DFT results

Pb3SiC2 (space group P3m1), sheet, number of layers: 2 | rev-vdW-DF2 | average nearest-neighbor distance ⟨d_NN⟩ 2.261 Å | thickness between the outermost atoms 21.56 Å | mean layer spacing 12.50 Å